## rutile TiO$_2$, element: Ti
PBEsol+U+V (U and V by linear response) results
maximum local magnetic moment (PBEsol+U+V): 0.00 μB